Computed values

Crystal	Symmetry	Theory	Energy of formation [eV/atom]
PtNbS2Se2	P3m1	PBE+D3(BJ)	-0.47